Simulation summary

Q: What does rMS-RPBEl give for SrIn2O4 (space group Pnma) (+1.6% biaxial strain in the (001) plane)?
A: The computed band gap is 2.11 eV.
In the lab, unstrained SrIn2O4 (tunnel structure, Pnma) shows a band gap of 3.6 eV.

Task: estimate the r2SCAN+D3(BJ) result for RbHgBiF6 (space group P312).
Answer: computed band gap 3.85 eV

Task: estimate the HSE06 result for Ce2N2Se (space group P-3m1) (ε_biax = -2% in the (0001) plane).
Answer: computed band gap 1.97 eV

Q: What does SCAN give for RbKNaTiOF5 (space group Imm2)?
A: The computed band gap is 4.68 eV.